Calculated properties

Within DFT-r2SCAN, Sc3C2 in R-3m (at 15 GPa) is found to have a change in volume of -14.04 %.

trigonal Pt<sub>2</sub>ZnGe<sub>2</sub> in P-3m1 (at 8 GPa) was studied in DFT-r2SCAN, where its change in volume equals -4.949 %.

Within DFT-r2SCAN, Zr4NiGa in P4/mcc (at 12 GPa) is found to have a change in volume of -8.469 %.

Cu2Ag7 in P-31m (at 3 GPa) was studied in DFT-r2SCAN, where its change in volume equals -2.497 %.